DFT results

Task: estimate the SevenNet-0 (machine-learned potential) result for MoCuFeAl (space group P4mm, No. 99) (remark: doubtful: it relaxed to a cell whose proportions differ from the given one's by over 8%).
Answer: softest optical mode frequency at q = 0 (negative if unstable) 126.0 cm⁻¹

Task: estimate the PET-OMAD-S (machine-learned potential) result for In4AlP4Sb (space group Imm2, No. 44) (uniaxial [010] strain of -0.75%).
Answer: softest optical mode frequency at q = 0 (negative if unstable) 38.95 cm⁻¹

Task: estimate the MACE-MPA-0+D3(BJ) (machine-learned potential) result for BaCa2Pb3S6 (space group C2/m).
Answer: atomic volume 26.0 A^3/atom

Q: What does DFT-r2SCAN give for IrPTe (space group P2_13, No. 198)?
A: The harmonic average of the effective mass of holes over crystal directions is 0.349 mₑ.